According to PBEsol, Ti2SiMoC4 (P3m1) (remark: without LO-TO splitting) has a highest-frequency Γ mode without LO–TO splitting of 756 cm-1.